Computed values

Compound & Space group & System & Theory & Remark & Lowest charge state that is stable [e] \\
\hline
inverse spinel Zn2SnO4 & P4122, No. 91 & gold interstitial (Au_i) & r²SCAN with HSE06 band edges & a lower state may be missing; a further charge may be stable & 1 \\